Calculated properties

* B$_{2}$PSb [R3m]: evGW0@r2SCAN calculated min. direct gap 1.807 eV